Calculated properties

crystal  system  method  remark  ground-state Bader charge of F [e]  QTAIM charge of F in the presence of the core hole, including the hole's charge [e]
fluorinated monoclinic HfO2(-111), with 18.3 F per nm²  surface F atom (bonded to Hf; 0.5 Å below the adsorbate-free surface's top heavy atom) beside intact adsorbed H2O2, coverage 0.76 per nm²  r2SCAN on r2SCAN+rVV10 geometries  the surface is metastable, as it has a lower form; a bond of the surface opens  -0.68  0.05